DFT results

- hexagonal La2O3 (P-3m1), Y on La's site next to interstitial O, charge 0, at a 6-fold site of O, C1 symmetry, atom: the defect's O, with 1 O, 1 Y and 3 La as neighbours: r2SCAN meta-GGA single-atom spring constant k$_{max}$ along the stiffest direction with all other atoms clamped 27.7 eV/Å², middle eigenvalue of the on-site force-constant matrix with all other atoms held fixed 7.60 eV/Å², smallest eigenvalue of the on-site force-constant matrix with all other atoms held fixed 4.88 eV/Å²
- alpha-BeO, boron-boron pair ($\mathrm{B_{Be}}$–$\mathrm{B_{Be}}$), charge -1, C1 symmetry, atom: the defect's B with the shorter distance to its nearest O, with 3 O and 1 B as neighbours: r2SCAN meta-GGA single-atom spring constant k$_{max}$ along the stiffest direction with all other atoms clamped 38.6 eV/Å², middle eigenvalue of the on-site force-constant matrix with all other atoms held fixed 24.8 eV/Å², smallest eigenvalue of the on-site force-constant matrix with all other atoms held fixed 18.5 eV/Å²
- c-BN, nitrogen-on-boron antisite, charge -1, Cs symmetry, atom: the defect's N, with 2 N as neighbours: r2SCAN meta-GGA single-atom spring constant k$_{max}$ along the stiffest direction with all other atoms clamped 33.6 eV/Å², middle eigenvalue of the on-site force-constant matrix with all other atoms held fixed 28.8 eV/Å², smallest eigenvalue of the on-site force-constant matrix with all other atoms held fixed 15.8 eV/Å²
- zinc-blende GaP (F$\bar{4}$3m, No. 216), oxygen-nitrogen pair ($\mathrm{O_{P}}$–$\mathrm{N_{P}}$), charge -1, C1 symmetry, atom: the defect's N, with 4 Ga as neighbours: r2SCAN meta-GGA (remark: the cell may be too small) single-atom spring constant k$_{max}$ along the stiffest direction with all other atoms clamped 13.4 eV/Å², middle eigenvalue of the on-site force-constant matrix with all other atoms held fixed 11.4 eV/Å², smallest eigenvalue of the on-site force-constant matrix with all other atoms held fixed 9.60 eV/Å²
- wurtzite GaN (P6$_{3}$mc, No. 186), beryllium-boron pair ($\mathrm{Be_{Ga}}$–$\mathrm{B_{Ga}}$), charge 0, Cs symmetry, atom: the defect's Be, with 3 N as neighbours: r2SCAN meta-GGA single-atom spring constant k$_{max}$ along the stiffest direction with all other atoms clamped 15.4 eV/Å², middle eigenvalue of the on-site force-constant matrix with all other atoms held fixed 14.5 eV/Å², smallest eigenvalue of the on-site force-constant matrix with all other atoms held fixed 7.50 eV/Å²